Calculated properties

crystal; symmetry; functional; G [GPa]; Young modulus [GPa]
Al2CoMn; #123; r2SCAN; 100; 235
InPt2Y2; #127; r2SCAN; 37; 100
Ni2Sr3O5; #71; r2SCAN; 76; 189
Ni5P4O16; #2; r2SCAN+U; 43.1; 110
3R-FeCuO2; -; r2SCAN+U+rVV10; 49; 134
Rh9Tb2B6; #191; r2SCAN; 109; 281
SnCd2SiP4; #82; r2SCAN; 36; 93
Sr5B4TeO14; #128; r2SCAN; 42; 109
Bi2Ag3Na3; #166; r2SCAN+rVV10; 14.9; 38.2
Sc4TiNi5; P4/mmm; r2SCAN; 47; 126
InCa; #139; r2SCAN; 24; 60
SrBaNBr; #166; r2SCAN+rVV10; 26; 65
mazorite (Ba3P2O8); -; r2SCAN+rVV10; 42; 108
KO3; #140; r2SCAN; 11; 28
Rh2Sr3O7; #139; r2SCAN; 69; 180
AlZn2AgS4; #121; r2SCAN; 28; 75
SrAl2Se4; Cccm; r2SCAN; 21; 53
SnLaBa; #139; r2SCAN; 18; 46
InCoHf2; #225; r2SCAN; 47; 126
V2SiC; P63/mmc; r2SCAN; 132; 330
ZrSe2Cl2; #12; r2SCAN+rVV10; 16; 40
Fe5B2; #65; r2SCAN; 123; 309
Ba2Ag2O5; Pna21; r2SCAN+U+rVV10; 15; 41
IrKP; #64; r2SCAN+rVV10; 27; 72